Computed values

With rev-vdW-DF2, we obtain for cyclo[C(CH2CH3)CH2CH2CHCH] adsorbed on Ru(0001) (remark: this method missed its lab check) a formation energy relative to CH₄(g) and H₂(g) of 4.43 eV.

With r2SCAN+rVV10, we obtain for the reaction Mo(PhEt)2 → Mo(PhEt)* + PhEt* (Mo(PhEt)2 = bis(ethylbenzene)molybdenum) at a full inhibitor layer of ethanol (bound by EtOH → C2H5O* + ½ H2; 5.9 per nm²) on clean (110) facet of Mo (supercell area of 1.54 nm²) (remark: not checked against measurements; the inhibitors move aside, over an unknown barrier) a reaction energy before product desorption, relative to the separated reactants of -0.09 eV.

With RPBE//rev-vdW-DF2, we obtain for Ti(HF)(NH)F₂ adsorbed on TiN(100) exposing both N and Ti atoms (remark: the same calculation in rev-vdW-DF2 missed its lab check; some starts fell apart, so it may be short-lived) a formation energy relative to Ti(s), HF(g), NH₃(g) and H₂(g) of -4.04 eV.

Calculations on an As-on-In antisite defect in CuAu-type In₀.₅Ga₀.₅As ((001) layers occupied alternately by In and Ga (in practice a mostly random solid solution), charge q = +2) with r2SCAN meta-GGA (remark: such values missed their lab check; one k-point can split like atoms by about 0.3 eV) yield an initial-state As 3d core-level binding energy shift relative to the pristine crystal for an atom 0.0 Å from the defect center of 2.64 eV and an initial-state As 3d core-level shift (CLS) in binding energy vs. pristine bulk, mean over 4 atoms 2.5 Å from the defect centre of 1.22 eV.

Calculations on SiCl3F adsorbed on Ru/Si-terminated CsCl-type RuSi(110) with r2SCAN+rVV10//rev-vdW-DF2 (remark: the same calculation in rev-vdW-DF2 missed its lab check on binding energies) yield a ΔG_ads (harmonic approximation, 200 °C, 10 Pa) of 0.72 eV, a ΔG_ads (harmonic approximation, 300 °C, 10 Pa) of 0.96 eV and a ΔG_ads (harmonic approximation, 400 °C, 10 Pa) of 1.19 eV.

Calculations on F on O's site in amorphous In-Zn oxide (In:Zn = 2:1) (at an O site originally bonded to In at 2.13 Å, In at 2.17 Å, In at 2.18 Å, In at 2.24 Å) with r2SCAN meta-GGA (remark: a learned potential made the glass; not checked against measurements; one site in one model) yield a ΔE_rxn of O vacancy filling (½F₂ reference, charge +2 → +1, EF = EC, negative when favored) of -3.41 eV.

With DFT (PBEsol), we obtain for N at the metal/ceramic-type coincidence boundary joining Rh(111) to the Si-terminated (111) face of 3C-SiC (interfacial solute density of one atom per 0.75 nm², 4:3 surface cells in coincidence at 30°, SiC side strained by 0.7% and 0.7%) (remark: the same calculation in r2SCAN missed its lab check; an idealized interface, with no sites tried inside the SiC; the conductor would break within itself first) an effect of solute on work of separation, per solute atom, Rice-Wang (positive = cohesion-enhancing, negative = embrittling), Rh-side fracture surface carrying the solute of -1.38 eV.

With rev-vdW-DF2, we obtain for CHCHCHCCO adsorbed on the Cu (111) facet a shortest C–Cu bond length between adsorbate and surface of 1.96 Å, a longest carbon-hydrogen bond length in the adsorbate of 1.11 Å, a longest C-C bond length in the adsorbate of 1.45 Å and an intramolecular C–O bond length of the adsorbed species of 1.18 Å.

With ωB97X-D3(BJ), we obtain for gaseous Mo(C6H6)(CO)2⁺ (doublet, cation of: (benzene)dicarbonylmolybdenum) a stockholder (Hirshfeld) charge on Mo of 0.48 e, a Hirshfeld charge on the benzene ligand of 0.40 e, a stockholder (Hirshfeld) charge on each carbon monoxide ligand of 0.06 e, a Hirshfeld atomic spin population of molybdenum of 0.80, a Hirshfeld spin population on the benzene ligand of 0.14 and a sum of the C and O Hirshfeld spin populations in each carbonyl ligand of 0.03.

Calculations on an O atom (bonded to 3 Ga at 1.83 to 2.00 Å) in amorphous form of Ga₂O₃ (melt-quench model no. 4, without defects) with HSE06 on r2SCAN geometries (remark: such values missed their lab check; a learned potential made the glass) yield an electric quadrupole coupling constant C_Q of the O-17 nucleus of 6.28 MHz.

With HSE06 on r2SCAN+rVV10 geometries, we obtain for lanthanum-doped wurtzite Al₀.₇₅Sc₀.₂₅N (2.08% of cation sites) (cell relaxed to zero stress, single Al₃₅Sc₁₂LaN₄₈ SQS, all units switched together via the layered hexagonal phase) a computed E_gap (at the transition state) of 3.02 eV.

With transition-state theory on ωB97M-V//r2SCAN+rVV10, we obtain for GeCl4 adsorbed on amorphous Si₂N₂O (1.7 NH₂/nm², 3.4 OH/nm², 3.4 NH/nm²) (1.18 nm² periodic slab, gas held at 10 Pa) (remark: not checked against measurements; includes a surface proton's move; one patch of a glass that a learned potential made; the slab has a lower form) a base-10 logarithm of the equilibrium fractional coverage of the intact adsorbate at 250 °C, without reactions of -8.1.

Calculations on the gas-phase dissociative ionization e⁻ + Al(dmae) → Al + dmae⁺ (rearranged) + 2 e⁻ (dmae: 2-dimethylaminoethoxo) with B2GP-PLYP-D3(BJ)//ωB97X-D3(BJ) (remark: not checked against measurements) yield a reaction threshold energy from thermochemistry at 0 K of 10.10 eV.

Calculations on the gas-phase dissociation ReOBr → ReBr + O with ωB97M-V//ωB97X-D3(BJ) (remark: not checked against measurements; includes a large, rough spin-orbit shift; a ground state's spin is unsure) yield an energy required to break the bond at T = 0 K of 6.72 eV.

With r2SCAN+rVV10, we obtain for Y single atom on free-standing 1L h-BN with a four-atom vacancy cluster (one N plus three neighbours) whose 6 rim atoms are substituted by O (adsorbed state, relaxed) (remark: this method missed its lab check) an out-of-plane distance from the center plane of the sheet of 0.10 Å.

With r2SCAN on HSE06 geometries, we obtain for a Sb atom occupying a Hf lattice site in ordered Hf₀.₅Zr₀.₅O₂ [Pc] (polar orthorhombic phase, Hf and Zr in alternate (001) planes, charge -2, spin 1/2, about C1 symmetry, nucleus: O with 2 Zr at 2.11 to 2.16 Å, 1 Hf at 2.19 Å and 1 Sb at 2.36 Å, 5.43 Å from the atom with the most spin) (remark: this charge is never the stable one; a lower, rearranged state exists; in a test radical the isotropic part was over 25% off the all-electron value) an a_iso(¹⁷O) of -10.3 MHz and an axial component of the ¹⁷O hyperfine tensor, (A∥ − A_iso)/2 of -0.60 MHz.